Simulation summary

optB88-vdW gives Ta substituting for Y in YB2C2 [I4/mcm] (1 in 8) (remark: doubtful: it includes the strain energy of another functional's geometry) a substitution energy E_sub of 3.93 eV.

DFT-PBEsol predicts that a Ga-for-Mn substitution in Y2MnSe4 [I41/amd, #141] (on 1 of 4 sublattice sites) (remark: doubtful: the moment doesn't fit the electron count, so bands are partly filled on this k-mesh) has a calculated HOMO-LUMO gap of 0.000 eV.

rev-vdW-DF2 gives dihafnium silicide [P-62m, #189] a cell volume per atom of 18.9 Å3/atom.

r2SCAN+SOC gives Ca substituting for Na (site 1 of 2) in Na2AgPbCl6 [R3] (1 in 8) a substitution energy E_sub of -3.70 eV.

DFT (r2SCAN) predicts that ordered Ba0.25Ca0.75Se [Imma, #74] has a cell volume per atom of 29.2 Å3/atom.

hybrid DFT (HSE06) gives the (100) facet of ErIr2Si2 [I4/mmm, #139] (t_film = 4.0 Å) a calculated energy band gap of 0.00 eV.

DFT-PBEsol gives an Ag-for-Mg substitution in gamma-magnesium orthogermanate (on 1 of 16 sublattice sites) a total magnetic moment per cell of 1 μ_B and a maximum local spin moment of 0.418 μ_B.

BLYP predicts that LaYS2 [R-3m] has a D(E) averaged from about 0.2 eV below to about 0.2 eV above E_F of 0.527 states/eV per atom and an average electron speed at the Fermi level of 6.171 10⁵ m/s.

rev-vdW-DF2 predicts that the (100) facet of BeCd2SeTe2 [I-4m2, #119] (t_film = 4.2 Å) (remark: doubtful: it includes the strain energy of another functional's geometry) has an E_surf of 0.35 J/m2.

DFT (r2SCAN) predicts that the (110) facet of MgAuSb [F-43m, #216] (t_film = 9.1 Å) has an E_surf of 0.68 J/m2.

SevenNet-0 (machine-learned potential) predicts that the (100) facet of RhAg2F8 [C2/m, #12] (t_film = 14.5 Å) has an E_surf of 0.19 J/m2.

r2SCAN+rVV10 predicts that CuAuF5 [C2/c, #15] has a calculated largest spacing between adjacent energy levels near the Fermi level of 1.491 eV and a calculated HOMO-LUMO gap of 1.491 eV.